Within rev-vdW-DF2, Zn substituting for Fe in Nb6FeSn in Pm-3 (1 in 4) (remark: doubtful: it includes the strain energy of another functional's geometry) is found to have a substitutional energy of -0.25 eV.

The (1 0 0) surface plane of AuAl in Pnma (t_film = 9.3 Å) was studied in r²SCAN, where its surface energy σ equals 1.25 J/m².

Within LDA, a (010) film of LiFePb2O6 (thickness: approx. 8 Å, indexing: ordered cell, substitution: Hf for outermost Pb) is found to have a largest local magnetic moment (spin contribution) of 2.817 Bohr magnetons.

The (11-20) surface plane of HgSbP in P3m1 (t_film = 9.6 Å) was studied in r²SCAN, where its E_vac − E_VBM equals 4.84 eV.

Rhenium substituting for gold (next to 10 Au and 2 Sn) in Au5Sn in R32 (1 out of 20) was studied in LDA, where its electronic DOS in a window of about ±0.4 eV centered on the Fermi energy equals 0.407 states/eV per atom.

Pt3B2 in R-3c was studied in AM05, where its electronic DOS in a window of about ±0.4 eV centered on the Fermi energy equals 0.155 states/eV per atom.

The (1 0 0) surface plane of Ca2Pd2Ag in Immm (t_film = 8.9 Å) was studied in OFR2, where its work function Φ equals 3.27 eV.

Within r2SCAN+SOC, cubic perovskite BaMoO3 is found to have an electronic DOS in a window of about ±0.4 eV centered on the Fermi energy of 0.408 states/eV per atom.

A (110) film of Nb4W3Mo4 (about 9 Å thick (on the ordered crystal's own axes), with Ta for the outermost W) was studied in PBEsol, where its work function Φ equals 4.31 eV.

Within r²SCAN, neutral antisite silicon on the aluminum sublattice in YAlSi in P31m (54-atom supercell, elemental reference states) is found to have an energy of formation of 0.66 eV.

Within rVV10, the (10-10) surface plane of MgSc2Hf in R-3m (t_film = 5.5 Å) (remark: doubtful: it includes the strain energy of another functional's geometry) is found to have a surface energy σ of 1.39 J/m².

The (0 0 1) surface plane of FeAlGe in P4/nmm (t_film = 16.4 Å) was studied in mTASK, where its work function Φ equals 3.43 eV.

ordered Ba0.5Sr1.5GeAs2 in P21 was studied in HSE06, where its calculated energy band gap equals 0.99 eV.

Oxygen substituting for fluorine (next to 8 F, 1 La, 1 Na and 2 Sr) in NaSrLaF6 in P3 (5.56% O-doped) was studied in r2SCAN+D3(BJ)-ATM, where its calculated maximum bandgap in the neighbourhood of the Fermi energy equals 3.949 eV and its calculated energy of the lowest unoccupied state relative to the highest occupied state equals 2.049 eV.

Nickel substituting for chromium in CrSbSe3 in Pnma (1 out of 8) was studied in LDA (remark: doubtful: it includes the strain energy of another functional's geometry), where its substitutional energy equals 1.07 eV.

Ag9Cu in P4/m was studied in PBEsol, where its electronic DOS in a window of about ±0.2 eV centered on the Fermi energy equals 0.262 states/eV per atom.